DFT results

Y2GeO5 [Pnma], holes by r²SCAN with spin–orbit coupling -> absolute Seebeck coefficient S(T = 300 K) at doping level N = 1e+18 cm⁻³ 762 uV/K, absolute Seebeck coefficient S(T = 300 K) at doping level N = 1e+19 cm⁻³ 564 uV/K, absolute Seebeck coefficient S(T = 300 K) at doping level N = 1e+20 cm⁻³ 366 uV/K, absolute Seebeck coefficient S(T = 300 K) at doping level N = 1e+21 cm⁻³ 166 uV/K
Er2V2O7 [No. 227] by r²SCAN+U and HSE06 -> frequency of the strongest IR mode 362 cm-1, band strength A of the most intense IR absorption 5896 km/mol, total infrared intensity 18824 km/mol, frequency of the highest polar LO mode 743 cm-1
Ag3(SO4)F [P-43m], holes by r²SCAN with spin–orbit coupling (remark: The undoped crystal's own electrons and holes change the coefficient by 10 μV/K or more up to 10¹⁸ per cm³ at 900 K, and the second set's often at heavier doping and lower temperature too. Those values hang on the gap, and on giving electrons and holes the same relaxation time. r2SCAN usually makes a gap too narrow. HSE06 gives these bands a gap of 2.55 eV) -> absolute Seebeck coefficient S(T = 300 K) at doping level N = 1e+18 cm⁻³ 643 uV/K, absolute Seebeck coefficient S(T = 300 K) at doping level N = 1e+19 cm⁻³ 445 uV/K, absolute Seebeck coefficient S(T = 300 K) at doping level N = 1e+20 cm⁻³ 253 uV/K, absolute Seebeck coefficient S(T = 300 K) at doping level N = 1e+21 cm⁻³ 109 uV/K
Cs3BP2 [No. 15], T = 300 K by r²SCAN+rVV10 -> frequency ω at which the normalized cumulative κL of 100 nm grains reaches 50% 23 cm-1, frequency ω at which the normalized cumulative κL of 100 nm grains reaches 90% 57 cm-1
ZnIn2Te4 [No. 121] by r²SCAN (remark: signs depend on the cell's orientation) -> SHG tensor component d14 -98.0 pm/V
Sr2NdSbO6 [P21/c] by r²SCAN -> dNN(Sb–O) 1.99 angstrom, dNN(Nd–O) 2.33 angstrom, dNN(Sr–O) 2.52 angstrom
Cs3SbS3 [No. 198] by r²SCAN+rVV10 -> gravimetric heat capacity at constant volume (298 K) 0.271 J g⁻¹ K⁻¹
La5YN6 [No. 12] by r²SCAN with spin–orbit coupling (remark: The undoped crystal's own electrons and holes change the coefficient by 10 μV/K or more up to 10¹⁸ per cm³ at 300 K, up to 10²⁰ at 600 K and up to 10²⁰ at 900 K, and the second set's often at heavier doping and lower temperature too. Those values, of which some even have their sign reversed, hang on the gap, and on giving electrons and holes the same relaxation time. r2SCAN usually makes a gap too narrow. HSE06 gives these bands a gap of 0.74 eV) -> undoped electrical conductivity over relaxation time along the best-conducting direction at 300 K 0.034 ×10¹⁸ per Ω m s, undoped electrical conductivity over relaxation time along the best-conducting direction at 600 K 1.1 ×10¹⁸ per Ω m s, undoped electrical conductivity over relaxation time along the best-conducting direction at 900 K 4.8 ×10¹⁸ per Ω m s, undoped electrical conductivity over relaxation time along the second principal axis at 300 K 0.029 ×10¹⁸ per Ω m s, undoped electrical conductivity over relaxation time along the second principal axis at 600 K 0.97 ×10¹⁸ per Ω m s, undoped electrical conductivity over relaxation time along the second principal axis at 900 K 4.2 ×10¹⁸ per Ω m s
ZnCrTiS4 [Imma], at 300 K by r²SCAN -> lattice contribution to the thermal conductivity 11 W/mK, phonon thermal conductivity of the isotopically pure crystal 12 W/mK, phonon thermal conductivity for a grain size of 100 nm 5.1 W/mK, lattice contribution to the thermal diffusivity 5.7 mm²/s, volumetric heat capacity at constant volume 2.01 MJ/(m³ K), heat-capacity-weighted relative anharmonic linewidth (% of phonon frequency) 1.2
SD-Li2PO2N by r²SCAN (remark: signs depend on the cell's orientation) -> r33 (ionic) 0.65 pm/V, r23 (ionic) -0.12 pm/V, r42 (ionic) -0.13 pm/V, r13 (ionic) -0.38 pm/V, r51 (ionic) -0.27 pm/V
TiSn3O8 [Immm], O 1s core level, reference: IrO2, in space group 136 by r²SCAN -> binding energy below the valence band edge 528.40 eV, chemical shift of the core level -1.60 eV, initial-state shift -3.08 eV, screening contribution to the core-level shift 1.48 eV
α-Cs2MoO4 by r²SCAN -> frequency of the strongest IR mode 830 cm-1, band strength A of the most intense IR absorption 818 km/mol, total infrared intensity 2738 km/mol, frequency of the highest polar LO mode 908 cm-1
WFeB [No. 62] by r²SCAN -> relative change in cell parameter a (%) for a relative volume change of 1% 0.28, relative change in lattice constant b (%) for a volume expansion of 1% 0.31, axial strain εc (%) at a volume strain of 1% 0.41
monoclinic CoGe, T = 300 K by r²SCAN -> ω at 50% κph accumulation 66 cm-1, ω at 90% κph accumulation 196 cm-1
BaGa4O7 [Pmn21] by r²SCAN -> k²_max (thickness-shear mode) 8.9 %, maximum clamped-film piezoelectric constant e31,f 0.59 C m⁻², maximum energy harvesting figure of merit 3.0 GPa
Ga2S3 [I41md] by r²SCAN+rVV10 and r²SCAN -> elastic stiffness C11 87.6 GPa, elastic stiffness C12 14.9 GPa, elastic stiffness C13 13.7 GPa, elastic stiffness C33 58.5 GPa, elastic stiffness C44 24.7 GPa, elastic stiffness C66 8.7 GPa